Relaxed structures from a DFT study of RuH2(PF3)4 adsorbed on Ru(0001) precovered with 10.1 H per nm²

They can include metastable forms and reference structures, such as a clean host or a free molecule. Learned potentials proposed many of the starting structures, and made any amorphous part.

A slab (F12H18P4Ru101), relaxed in rev-vdW-DF2 with the first 50 atoms held:
135
Lattice="13.5531 0 0 -6.7765 11.7373 0 0 0 27.5" pbc="T T F"
Ru 0 1.565 6
Ru 2.711 1.565 6
Ru 5.421 1.565 6
Ru 8.132 1.565 6
Ru 10.842 1.565 6
Ru -1.355 3.912 6
Ru 1.355 3.912 6
Ru 4.066 3.912 6
Ru 6.777 3.912 6
Ru 9.487 3.912 6
Ru -2.711 6.26 6
Ru 0 6.26 6
Ru 2.711 6.26 6
Ru 5.421 6.26 6
Ru 8.132 6.26 6
Ru -4.066 8.607 6
Ru -1.355 8.607 6
Ru 1.355 8.607 6
Ru 4.066 8.607 6
Ru 6.776 8.607 6
Ru -5.421 10.955 6
Ru -2.711 10.955 6
Ru 0 10.955 6
Ru 2.711 10.955 6
Ru 5.421 10.955 6
Ru 1.355 0.782 8.138
Ru 4.066 0.782 8.138
Ru 6.777 0.782 8.138
Ru 9.487 0.782 8.138
Ru 12.198 0.782 8.138
Ru 0 3.13 8.138
Ru 2.711 3.13 8.138
Ru 5.421 3.13 8.138
Ru 8.132 3.13 8.138
Ru 10.843 3.13 8.138
Ru -1.355 5.477 8.138
Ru 1.355 5.477 8.138
Ru 4.066 5.477 8.138
Ru 6.777 5.477 8.138
Ru 9.487 5.477 8.138
Ru -2.711 7.825 8.138
Ru 0 7.825 8.138
Ru 2.711 7.825 8.138
Ru 5.421 7.825 8.138
Ru 8.132 7.825 8.138
Ru -4.066 10.172 8.138
Ru -1.355 10.172 8.138
Ru 1.355 10.172 8.138
Ru 4.066 10.172 8.138
Ru 6.777 10.172 8.138
Ru 0.004 1.561 10.258
Ru 2.714 1.564 10.263
Ru 5.427 1.568 10.263
Ru 8.128 1.575 10.274
Ru 10.835 1.566 10.264
Ru -1.354 3.913 10.258
Ru 1.359 3.911 10.269
Ru 4.073 3.904 10.267
Ru 6.789 3.911 10.273
Ru 9.481 3.904 10.273
Ru -2.716 6.258 10.265
Ru 0.001 6.261 10.268
Ru 2.712 6.258 10.269
Ru 5.425 6.258 10.256
Ru 8.135 6.253 10.26
Ru -4.067 8.606 10.264
Ru -1.355 8.607 10.267
Ru 1.359 8.605 10.269
Ru 4.067 8.606 10.269
Ru 6.778 8.61 10.256
Ru -5.421 10.955 10.259
Ru -2.713 10.953 10.256
Ru 0 10.953 10.257
Ru 2.714 10.96 10.268
Ru 5.421 10.956 10.266
Ru 6.776 0.765 12.315
Ru 9.477 0.795 12.338
Ru 5.441 3.132 12.339
Ru 10.858 3.134 12.318
Ru 6.768 5.486 12.317
Ru 9.479 5.463 12.334
Ru 1.336 0.793 12.389
Ru 4.101 0.778 12.362
Ru 12.181 0.814 12.364
Ru -0.031 3.126 12.358
Ru 2.731 3.14 12.391
Ru 8.129 3.128 12.425
Ru -1.369 5.455 12.354
Ru 1.359 5.478 12.392
Ru 4.101 5.472 12.358
Ru -2.709 7.799 12.388
Ru 0.004 7.821 12.391
Ru 2.709 7.823 12.395
Ru 5.444 7.793 12.361
Ru 8.114 7.795 12.362
Ru -4.045 10.184 12.388
Ru -1.344 10.199 12.354
Ru 1.348 10.193 12.354
Ru 4.047 10.184 12.395
Ru 6.776 10.15 12.387
H -0.009 0.015 13.413
H 2.727 0 13.415
H 10.824 0.049 13.43
H 1.336 2.341 13.415
H 4.11 2.343 13.419
H -0.048 4.663 13.427
H 2.733 4.685 13.427
H -1.374 7.026 13.427
H 1.355 7.042 13.443
H 4.114 7.021 13.427
H 9.455 7.013 13.419
H -2.71 9.407 13.414
H -0.005 9.44 13.422
H 2.705 9.414 13.43
H 5.436 9.377 13.414
H 8.123 9.376 13.41
H 8.045 2.939 14.445
F 6.669 0.193 15.139
F 11.146 3.234 15.168
F 7.111 6.149 15.445
F 5.204 4.717 15.683
F 10.299 5.425 15.65
F 4.959 1.641 15.981
H 8.976 1.654 16.071
P 10.072 3.932 16.074
P 6.491 1.363 16.168
Ru 8.032 2.998 16.205
P 6.683 4.838 16.201
F 10.917 3.948 17.404
F 6.402 0.477 17.467
F 6.363 5.502 17.6
P 8.13 2.921 18.448
F 8.977 1.795 19.139
F 8.701 4.159 19.233
F 6.794 2.742 19.261

A slab (F12H18P4Ru101), relaxed in rev-vdW-DF2 with the first 50 atoms held:
135
Lattice="13.5531 0 0 -6.7765 11.7373 0 0 0 30" pbc="T T F"
Ru 0 1.565 6
Ru 2.711 1.565 6
Ru 5.421 1.565 6
Ru 8.132 1.565 6
Ru 10.842 1.565 6
Ru -1.355 3.912 6
Ru 1.355 3.912 6
Ru 4.066 3.912 6
Ru 6.777 3.912 6
Ru 9.487 3.912 6
Ru -2.711 6.26 6
Ru 0 6.26 6
Ru 2.711 6.26 6
Ru 5.421 6.26 6
Ru 8.132 6.26 6
Ru -4.066 8.607 6
Ru -1.355 8.607 6
Ru 1.355 8.607 6
Ru 4.066 8.607 6
Ru 6.776 8.607 6
Ru -5.421 10.955 6
Ru -2.711 10.955 6
Ru 0 10.955 6
Ru 2.711 10.955 6
Ru 5.421 10.955 6
Ru 1.355 0.782 8.138
Ru 4.066 0.782 8.138
Ru 6.777 0.782 8.138
Ru 9.487 0.782 8.138
Ru 12.198 0.782 8.138
Ru 0 3.13 8.138
Ru 2.711 3.13 8.138
Ru 5.421 3.13 8.138
Ru 8.132 3.13 8.138
Ru 10.843 3.13 8.138
Ru -1.355 5.477 8.138
Ru 1.355 5.477 8.138
Ru 4.066 5.477 8.138
Ru 6.777 5.477 8.138
Ru 9.487 5.477 8.138
Ru -2.711 7.825 8.138
Ru 0 7.825 8.138
Ru 2.711 7.825 8.138
Ru 5.421 7.825 8.138
Ru 8.132 7.825 8.138
Ru -4.066 10.172 8.138
Ru -1.355 10.172 8.138
Ru 1.355 10.172 8.138
Ru 4.066 10.172 8.138
Ru 6.777 10.172 8.138
Ru -0.005 1.57 10.256
Ru 2.71 1.561 10.259
Ru 5.424 1.564 10.267
Ru 8.136 1.567 10.263
Ru 10.844 1.558 10.271
Ru -1.351 3.912 10.263
Ru 1.365 3.91 10.254
Ru 4.064 3.914 10.271
Ru 6.775 3.912 10.268
Ru 9.491 3.911 10.261
Ru -2.711 6.256 10.272
Ru -0.001 6.261 10.26
Ru 2.708 6.26 10.265
Ru 5.425 6.255 10.259
Ru 8.136 6.262 10.259
Ru -4.065 8.607 10.267
Ru -1.356 8.607 10.267
Ru 1.361 8.608 10.272
Ru 4.071 8.602 10.262
Ru 6.769 8.609 10.263
Ru 0 10.95 10.261
Ru -5.419 10.957 10.256
Ru -2.712 10.958 10.275
Ru 2.714 10.954 10.261
Ru 5.429 10.951 10.263
Ru 1.339 0.784 12.338
Ru 0.021 3.131 12.339
Ru 2.711 3.106 12.343
Ru 6.796 5.489 12.343
Ru 5.435 7.805 12.345
Ru 8.107 7.82 12.34
Ru 6.806 10.16 12.342
Ru 4.048 0.821 12.37
Ru 6.79 0.775 12.367
Ru 9.46 0.769 12.368
Ru 12.239 0.779 12.366
Ru 5.416 3.133 12.368
Ru 8.13 3.132 12.364
Ru 10.853 3.148 12.395
Ru -1.336 5.468 12.365
Ru 1.349 5.455 12.362
Ru 4.079 5.498 12.369
Ru 9.446 5.476 12.368
Ru -2.73 7.833 12.394
Ru 0.005 7.801 12.393
Ru 2.737 7.811 12.367
Ru -4.093 10.172 12.363
Ru -1.341 10.182 12.393
Ru 1.357 10.2 12.367
Ru 4.07 10.171 12.394
H 2.66 0.032 13.423
H 5.427 0.014 13.418
H -1.314 2.347 13.42
H 6.774 2.345 13.419
H 9.485 2.361 13.415
H 2.689 4.675 13.409
H 5.422 4.726 13.42
H 10.838 4.678 13.423
H -1.344 7.034 13.427
H 1.36 7.013 13.42
H 9.445 7.04 13.427
H -2.728 9.39 13.421
H 0.006 9.401 13.42
H 2.734 9.404 13.421
H 5.441 9.382 13.416
H 4.074 11.718 13.411
F -5.03 9.058 15.596
F 7.03 10.713 16.437
P -5.429 9.712 16.975
F -4.229 10.732 17.08
F 4.702 8.917 17.368
F -2.93 7.425 17.516
H 7.357 7.122 17.622
P -3.928 7.256 18.723
Ru 7.673 8.328 18.704
P 5.441 8.39 18.653
F 9.578 5.691 18.757
F 4.698 7.018 18.791
F 4.633 9.194 19.738
H 7.337 7.174 19.831
F -2.907 7.475 19.902
P -5.48 9.808 20.363
F -4.125 10.616 20.365
F 7.089 11.023 20.577
F 8.12 9.297 21.851
